{"formula": "OH* → H* + O* on Si-terminated Mo3Si(110) with 17.7 Si/nm² preadsorbed", "case": "1.35 nm² cell", "xc": "rev-vdW-DF2", "remark": "this method missed its lab check on clean surfaces' barriers; the surface itself rearranges; the layer rearranges into a lower form than its reference; the search may have missed a lower arrangement of the layer; the barrier may be too low, as DFT didn't follow the whole path", "reverse Ea relative to isolated adsorbed products [eV]": 1.63}
{"formula": "step HCOOH* → CHOH* + O* on hfac-precovered Ru(0001) (1.3 hfac/nm²)", "case": "1.59 nm² cell, hfac: hexafluoroacetylacetonate", "xc": "optB88-vdW//rev-vdW-DF2", "remark": "the same calculation in rev-vdW-DF2 missed its lab check on clean surfaces' barriers", "reverse Ea relative to isolated adsorbed products [eV]": 1.42}
{"formula": "N2O(ads) → NO(ads) + N(ads) on Mo(110) at a CO precoverage of 10.7 nm⁻²", "case": "1.12 nm² cell", "xc": "rev-vdW-DF2", "remark": "this method missed its lab check on clean surfaces' barriers; the barrier may be too high, as the path starts above the reactants' lowest state", "reverse Ea relative to isolated adsorbed products [eV]": 2.02}
{"formula": "the reaction Si3H8* → SiH3SiH2* + SiH3* on Si-terminated NbSi2(10-12) precovered with 16.9 Nb per nm²", "case": "1.53 nm² cell", "xc": "r²SCAN+rVV10//rev-vdW-DF2", "remark": "the same calculation in rev-vdW-DF2 missed its lab check on clean surfaces' barriers; the surface itself rearranges; the layer rearranges into a lower form than its reference; an adsorbed state may be short-lived; the layer is metastable; only an estimate, as no saddle converged; a reactant or product has no intact minimum", "reverse Ea relative to isolated adsorbed products [eV]": 2.83}